DFT results

Hf2VPtN (space group P4/mmm) was studied in r2SCAN, where its Hf 5d orbital occupancy per atom equals 2.8, its occupied Hf 5d band center relative to the Fermi level equals -3.01 eV, its V 3d orbital occupancy per atom equals 3.7, its occupied V 3d band center relative to the Fermi level equals -1.84 eV, its Pt 5d orbital occupancy per atom equals 8.8 and its occupied Pt 5d band center relative to the Fermi level equals -3.84 eV.

Within r2SCAN, BiInSc4O (space group No. 63) is found to have a Bi 6s orbital occupancy per atom of 1.6, an occupied Bi 6s band center relative to the Fermi level of -11.95 eV, a Bi 6p orbital occupancy per atom of 3.9, an occupied Bi 6p band center relative to the Fermi level of -3.50 eV, an O 2p orbital occupancy per atom of 4.9 and an occupied O 2p band center relative to the Fermi level of -6.82 eV.

Within r2SCAN, K2Rb3AtO6 (space group No. 12) is found to have a Rb 4p orbital occupancy per atom of 5.9, a normalized first moment of the occupied Rb 4p projected density of states about the VBM of -9.95 eV, a K 3p orbital occupancy per atom of 6.0, a normalized first moment of the occupied K 3p projected density of states about the VBM of -11.81 eV, an At 6p orbital occupancy per atom of 1.6 and a normalized first moment of the occupied At 6p projected density of states about the VBM of -4.62 eV.

Within r2SCAN, BaIn2Al (space group Cmcm) is found to have an Al 3p orbital occupancy per atom of 2.3 and an occupied Al 3p band center relative to the Fermi level of -3.14 eV.